a-In-Zn-O (cation ratio In:Zn = 1:2), O atom (neighbours Zn at 1.96 Å (which has 4 O), Zn at 2.09 Å (4 O), In at 2.19 Å (6 O), In at 2.21 Å (6 O)), undefected host, quenched structure no. 3, broadening width 1 eV, energies corrected to reproduce the experimental peak in ZnO by r²SCAN with half a core hole (remark: such values missed their lab check; a learned potential made the glass) → O K-edge absorption onset at a cross section of 0.25 Mb 531.65 eV, center of mass of the O K-edge XAS spectrum between 528 and 548 eV 538.57 eV, X-ray absorption peak energy E<sub>p</sub> (O K edge, 1st of 2 peaks) 534.1 eV, photon energy of O K-edge absorption peak 2 of 2 537.1 eV
amorphous In-Ga oxide (In:Ga = 3:1), O atom (neighbours Ga at 1.90 Å (which has 5 O), In at 2.12 Å (5 O), In at 2.18 Å (6 O)), defect-free, quenched sample 8, 1 eV broadening, energy scale calibrated to ZnO's measured peak by LAK with a full core hole on r²SCAN geometries (remark: such values missed their lab check; a learned potential made the glass) → O K-edge absorption onset at a cross section of 0.25 Mb 531.84 eV, center of mass of the O K-edge XAS spectrum between 528 and 548 eV 538.28 eV, X-ray absorption peak energy E<sub>p</sub> (O K edge, 1st of 4 peaks) 533.7 eV, photon energy of O K-edge absorption peak 2 of 4 536.0 eV, energy of the 3rd of 4 absorption maxima at the oxygen K edge 539.6 eV, oxygen K-edge absorption peak energy (4th of 4 peaks) 543.5 eV
a-InGaZnO<sub>4</sub> obtained at a quenching rate of 270 K ps⁻¹, O atom (of a hydroxyl; neighbours Ga at 1.85 Å (which has 4 O), Ga at 1.99 Å (5 O); H at 0.982 Å; 0.98 Å from the defect) at interstitial H (charge +1; as a hydroxyl; nearest metals Ga at 2.3 Å, Zn at 2.5 Å, Zn at 2.6 Å, Ga at 2.6 Å and Zn at 2.8 Å), 1 eV line broadening, absolute energy scale set by the measured peak of ZnO by r²SCAN with half a core hole (remark: such values missed their lab check; a learned potential made the glass; includes a lasting rearrangement of the glass) → O K-edge absorption onset at a cross section of 0.25 Mb 534.07 eV, center of mass of the O K-edge XAS spectrum between 528 and 548 eV 540.70 eV, X-ray absorption peak energy E<sub>p</sub> (O K edge, 1st of 4 peaks) 536.3 eV, photon energy of O K-edge absorption peak 2 of 4 540.8 eV, energy of the 3rd of 4 absorption maxima at the oxygen K edge 544.3 eV, oxygen K-edge absorption peak energy (4th of 4 peaks) 545.7 eV
amorphous multicomponent oxide with In, Ga and Zn cations in a mole ratio of 3:2:1, O atom (neighbours Ga at 1.81 Å (which has 4 O), Ga at 1.85 Å (4 O), Zn at 1.96 Å (4 O)), undefected host, quenched structure no. 7, broadening width 1 eV, energies corrected to reproduce the experimental peak in ZnO by LAK with a full core hole on r²SCAN geometries (remark: such values missed their lab check; a learned potential made the glass) → O K-edge absorption onset at a cross section of 0.25 Mb 532.63 eV, center of mass of the O K-edge XAS spectrum between 528 and 548 eV 538.83 eV, X-ray absorption peak energy E<sub>p</sub> (O K edge, 1st of 2 peaks) 536.5 eV, photon energy of O K-edge absorption peak 2 of 2 544.5 eV
amorphous In-Zn oxide (In:Zn = 1:5), O atom (neighbours Zn at 1.91 Å (which has 4 O), In at 2.08 Å (6 O), In at 2.13 Å (6 O)), defect-free, quenched sample 5, 1 eV broadening, energy scale calibrated to ZnO's measured peak by LAK with a full core hole on r²SCAN geometries (remark: such values missed their lab check; a learned potential made the glass) → O K-edge absorption onset at a cross section of 0.25 Mb 531.48 eV, center of mass of the O K-edge XAS spectrum between 528 and 548 eV 538.29 eV, X-ray absorption peak energy E<sub>p</sub> (O K edge, 1st of 3 peaks) 533.1 eV, photon energy of O K-edge absorption peak 2 of 3 537.7 eV, energy of the 3rd of 3 absorption maxima at the oxygen K edge 543.8 eV
a-In-Ga-O (cation ratio In:Ga = 2:1), O atom (neighbours In at 2.11 Å (which has 6 O), In at 2.13 Å (5 O), In at 2.23 Å (5 O), In at 2.25 Å (6 O)), undefected host, quenched structure no. 5, broadening width 1 eV, energies corrected to reproduce the experimental peak in ZnO by r²SCAN with half a core hole (remark: such values missed their lab check; a learned potential made the glass) → O K-edge absorption onset at a cross section of 0.25 Mb 531.53 eV, center of mass of the O K-edge XAS spectrum between 528 and 548 eV 538.66 eV, X-ray absorption peak energy E<sub>p</sub> (O K edge, 1st of 2 peaks) 533.4 eV, photon energy of O K-edge absorption peak 2 of 2 539.6 eV
amorphous In-Zn oxide (In:Zn = 2:1), O atom (neighbours In at 2.07 Å (which has 4 O), In at 2.15 Å (6 O), In at 2.24 Å (6 O), In at 2.30 Å (6 O)), defect-free, quenched sample 3, 1 eV broadening, energy scale calibrated to ZnO's measured peak by r²SCAN with a full core hole (remark: such values missed their lab check; a learned potential made the glass) → O K-edge absorption onset at a cross section of 0.25 Mb 531.34 eV, center of mass of the O K-edge XAS spectrum between 528 and 548 eV 538.29 eV, X-ray absorption peak energy E<sub>p</sub> (O K edge, 1st of 3 peaks) 533.9 eV, photon energy of O K-edge absorption peak 2 of 3 538.8 eV, energy of the 3rd of 3 absorption maxima at the oxygen K edge 540.8 eV
amorphous multicomponent oxide with In, Ga and Zn cations in a mole ratio of 1:3:2, O atom (neighbours Ga at 1.86 Å (which has 4 O), Zn at 2.03 Å (4 O), Zn at 2.11 Å (4 O), In at 2.27 Å (6 O)), undefected host, quenched structure no. 8, broadening width 1 eV, energies corrected to reproduce the experimental peak in ZnO by r²SCAN with a full core hole (remark: such values missed their lab check; a learned potential made the glass) → O K-edge absorption onset at a cross section of 0.25 Mb 532.75 eV, center of mass of the O K-edge XAS spectrum between 528 and 548 eV 538.45 eV, X-ray absorption peak energy E<sub>p</sub> (O K edge, 1st of 2 peaks) 534.7 eV, photon energy of O K-edge absorption peak 2 of 2 545.6 eV
non-crystalline Ga<sub>2</sub>O<sub>3</sub>, O atom (neighbours Ga at 1.86 Å (which has 5 O), Ga at 1.92 Å (6 O), Ga at 1.95 Å (5 O)), undefected host, quenched structure no. 7, broadening width 1 eV, energies corrected to reproduce the experimental peak in ZnO by LAK with a full core hole on r²SCAN geometries (remark: such values missed their lab check; a learned potential made the glass) → O K-edge absorption onset at a cross section of 0.25 Mb 532.46 eV, center of mass of the O K-edge XAS spectrum between 528 and 548 eV 539.32 eV, X-ray absorption peak energy E<sub>p</sub> (O K edge, 1st of 3 peaks) 534.4 eV, photon energy of O K-edge absorption peak 2 of 3 539.3 eV, energy of the 3rd of 3 absorption maxima at the oxygen K edge 542.8 eV
a-Ga-Zn-O (cation ratio Ga:Zn = 5:1), O atom (neighbours Ga at 1.85 Å (which has 4 O), Ga at 1.85 Å (4 O), Ga at 1.89 Å (5 O)), undefected host, quenched structure no. 8, broadening width 1 eV, energies corrected to reproduce the experimental peak in ZnO by r²SCAN with a full core hole (remark: such values missed their lab check; a learned potential made the glass) → O K-edge absorption onset at a cross section of 0.25 Mb 533.32 eV, center of mass of the O K-edge XAS spectrum between 528 and 548 eV 539.01 eV, X-ray absorption peak energy E<sub>p</sub> (O K edge, 1st of 3 peaks) 535.1 eV, photon energy of O K-edge absorption peak 2 of 3 538.6 eV, energy of the 3rd of 3 absorption maxima at the oxygen K edge 542.1 eV
a-Ga-Zn-O (cation ratio Ga:Zn = 1:2), O atom (of a hydroxyl; neighbours Zn at 1.96 Å (which has 4 O), Zn at 2.02 Å (4 O), Zn at 2.27 Å (4 O); H at 0.990 Å; 0.99 Å from the defect) at interstitial H (charge +1; as a hydroxyl; nearest metals Zn at 2.3 Å, Zn at 2.5 Å, Ga at 2.6 Å, Zn at 2.8 Å and Ga at 2.9 Å), 1 eV line broadening, absolute energy scale set by the measured peak of ZnO by r²SCAN with half a core hole (remark: such values missed their lab check; a learned potential made the glass; includes a lasting rearrangement of the glass) → O K-edge absorption onset at a cross section of 0.25 Mb 533.57 eV, center of mass of the O K-edge XAS spectrum between 528 and 548 eV 540.18 eV, photon energy hν of the single maximum in the O K-edge photoabsorption cross-section 540.5 eV
amorphous In-Ga-Zn oxide (In:Ga:Zn = 1:1:2), O atom (neighbours Ga at 1.89 Å (which has 4 O), Zn at 1.92 Å (4 O), In at 2.08 Å (5 O)), defect-free, quenched sample 5, 1 eV broadening, energy scale calibrated to ZnO's measured peak by r²SCAN with a full core hole (remark: such values missed their lab check; a learned potential made the glass) → O K-edge absorption onset at a cross section of 0.25 Mb 531.91 eV, center of mass of the O K-edge XAS spectrum between 528 and 548 eV 538.60 eV, X-ray absorption peak energy E<sub>p</sub> (O K edge, 1st of 2 peaks) 534.6 eV, photon energy of O K-edge absorption peak 2 of 2 537.2 eV
amorphous multicomponent oxide with In, Ga and Zn cations in a mole ratio of 2:1:1, O atom (of a hydroxyl; neighbours Ga at 1.89 Å (which has 4 O), Zn at 2.17 Å (5 O), In at 2.19 Å (5 O); H at 1.012 Å; 1.01 Å from the defect) at interstitial H (charge +1; as a hydroxyl; nearest metals Ga at 2.5 Å, In at 2.6 Å, In at 2.6 Å, Zn at 2.8 Å and In at 2.9 Å), 1 eV line broadening, absolute energy scale set by the measured peak of ZnO by LAK with a full core hole on r²SCAN geometries (remark: such values missed their lab check; a learned potential made the glass) → O K-edge absorption onset at a cross section of 0.25 Mb 533.84 eV, center of mass of the O K-edge XAS spectrum between 528 and 548 eV 539.95 eV, X-ray absorption peak energy E<sub>p</sub> (O K edge, 1st of 2 peaks) 535.7 eV, photon energy of O K-edge absorption peak 2 of 2 539.6 eV
amorphous multicomponent oxide with In, Ga and Zn cations in a mole ratio of 2:1:3, O atom (neighbours Zn at 1.91 Å (which has 4 O), Zn at 1.92 Å (4 O), Zn at 1.98 Å (4 O), Zn at 2.07 Å (4 O)), undefected host, quenched structure no. 4, broadening width 1 eV, energies corrected to reproduce the experimental peak in ZnO by LAK with a full core hole on r²SCAN geometries (remark: such values missed their lab check; a learned potential made the glass) → O K-edge absorption onset at a cross section of 0.25 Mb 531.88 eV, center of mass of the O K-edge XAS spectrum between 528 and 548 eV 538.65 eV, X-ray absorption peak energy E<sub>p</sub> (O K edge, 1st of 2 peaks) 534.9 eV, photon energy of O K-edge absorption peak 2 of 2 536.9 eV
amorphous In-Ga oxide (In:Ga = 1:5), O atom (neighbours Ga at 1.91 Å (which has 5 O), Ga at 2.02 Å (5 O), In at 2.05 Å (6 O), In at 2.23 Å (6 O)), defect-free, quenched sample 3, 1 eV broadening, energy scale calibrated to ZnO's measured peak by r²SCAN with half a core hole (remark: such values missed their lab check; a learned potential made the glass) → O K-edge absorption onset at a cross section of 0.25 Mb 532.49 eV, center of mass of the O K-edge XAS spectrum between 528 and 548 eV 539.20 eV, X-ray absorption peak energy E<sub>p</sub> (O K edge, 1st of 2 peaks) 534.4 eV, photon energy of O K-edge absorption peak 2 of 2 540.0 eV
amorphous multicomponent oxide with In, Ga and Zn cations in a mole ratio of 2:3:1, O atom (of a hydroxyl; neighbours Zn at 1.97 Å (which has 4 O), In at 2.14 Å (5 O), In at 2.55 Å (6 O); H at 0.974 Å; 0.97 Å from the defect) at interstitial H (charge +1; as a hydroxyl; nearest metals Zn at 2.3 Å, Ga at 2.6 Å, In at 2.6 Å, In at 2.7 Å and Ga at 2.9 Å), 1 eV line broadening, absolute energy scale set by the measured peak of ZnO by r²SCAN with half a core hole (remark: such values missed their lab check; a learned potential made the glass) → O K-edge absorption onset at a cross section of 0.25 Mb 532.84 eV, center of mass of the O K-edge XAS spectrum between 528 and 548 eV 540.13 eV, X-ray absorption peak energy E<sub>p</sub> (O K edge, 1st of 3 peaks) 534.2 eV, photon energy of O K-edge absorption peak 2 of 3 539.3 eV, energy of the 3rd of 3 absorption maxima at the oxygen K edge 546.7 eV